Simulation summary

## Mg₃ZnSb₄ (#4)
r2SCAN+rVV10 results
shear modulus: 21 GPa
Young's modulus: 55 GPa

## HfTaIr₂SnBi (#115)
r2SCAN results
magnetic moment: 0.00 μB per atom